Calculated properties

At the DFT-PBEsol level, the (11-20) facet of hexagonal ordered TiSe0.5S0.5 [P-6m2] (8.2 Å slab) shows a surface energy of 1.3 J/m².

According to DFT (LDA), wurtzite InN [P63mc] has an a of 3.503 Å and a unit cell dimension c of 5.665 Å. In the lab, it shows a = 3.533, c = 5.692 Å.

According to DFT-PBEsol, In5P3As2 [I-4m2] has a calculated gap between the highest occupied and lowest unoccupied levels of 0.141 eV.

According to DFT-PBEsol, monoclinic ordered Sn0.5Ge0.5Te [Cm] has a calculated smallest valence-to-conduction band gap at the same k-point of 0.244 eV.

According to DFT-PBE, N-site C in orthorhombic H2NNa [Fddd] (substituted fraction x = 1/8) has a net spin magnetic moment per cell of 1 μB and a maximum atom-resolved spin moment of 0.254 μB.

At the rev-vdW-DF2 level, a two-dimensional crystal of monoclinic Bi3SbTe6 [Pm] (1-layer-thick film) (remark: doubtful) shows a harmonic mean of the directional hole effective masses of 0.442 m_e.

At the DFT (LDA) level, the (100) facet of orthorhombic HfO4Sn [Cmmm] (10.2 Å slab) shows an E_vac − E_CBM of 6.5 eV.

At the DFT-PBE level, Cl substituting for Se (site 2 of 3) in Hg2SSe [P3m1] (1 in 9) shows an a of 4.360 Å, a unit cell dimension c of 21.28 Å, a mean dopant-site bond length (CN = 4) of 2.980 Å and a relative change in volume per atom of 0.988 %.

According to DFT-PBEsol, C-site N in orthorhombic CGeSi2 [Pmm2] (substituted fraction x = 1/8) has a substitution energy of -1.0 eV.

According to DFT-PBE, Zn substituting for Co in CoCuGa3 [P3m1] (1 in 6) has a substitution energy of 1.2 eV.

According to HSEsol, a neutral vacancy on the Ti sublattice in rutile (titanium dioxide) (24-atom supercell) has a calculated largest gap near E_F of 1.580 eV, a calculated gap between the highest occupied and lowest unoccupied levels of 1.436 eV, a net spin magnetic moment per cell of 4 μB and a maximum atom-resolved spin moment of 0.939 μB. Experiment gives undoped TiO2 (rutile, P42/mnm) a band gap of 3.05 eV (approximate).

According to DFT-PBE, the (0001) surface of ilmenite-type MgSnO3 [R-3] (4.8 Å film) has an E_vac − E_CBM of 2.6 eV.